{"formula": "GeSi7C8", "sg": "P-4m2", "case": "(201) surface", "xc": "r2SCAN meta-GGA", "remark": "may be polar", "surface energy per unit area [J/m2]": 3.57}
{"formula": "(11-1)-oriented Ge1 S1 Se1 surface", "sg": "Cc", "xc": "r2SCAN meta-GGA", "surface energy per unit area [J/m2]": 0.17}
{"formula": "(0001)-oriented Li1 S7 Zr4 surface", "sg": "R3m", "xc": "r2SCAN+rVV10", "surface energy per unit area [J/m2]": 0.17}
{"formula": "Mg8GeSb", "sg": "P4mm", "case": "(100) surface", "xc": "r2SCAN+rVV10", "surface energy per unit area [J/m2]": 0.83}
{"formula": "(110)-oriented tetragonal Ta5Si3 surface", "xc": "r2SCAN meta-GGA", "surface energy per unit area [J/m2]": 2.81}
{"formula": "Ga3Si6P3N16", "sg": "P1", "case": "(110) surface", "xc": "r2SCAN meta-GGA", "remark": "may be polar", "surface energy per unit area [J/m2]": 2.16}
{"formula": "(-112)-oriented F13 N1 O2 W2 surface", "sg": "P-1", "xc": "r2SCAN+rVV10", "surface energy per unit area [J/m2]": 0.14}
{"formula": "(11-21)-oriented Ge1 N1 Na1 surface", "sg": "P63mc", "xc": "r2SCAN meta-GGA", "remark": "may be polar", "surface energy per unit area [J/m2]": 0.85}